Simulation summary

[PBE] monoclinic In2GaAlSb4 [Cm], +4.5% biaxial strain in the (001) plane: a-axis lattice constant = 15.73 angstrom, lattice parameter b = 4.746 angstrom, length of lattice vector c = 7.666 angstrom, D_calc = 4.830 g/cm3, mean distance to the closest neighbouring atom = 2.781 angstrom, minimum first-shell coordination distance d_min of Al = 2.714 angstrom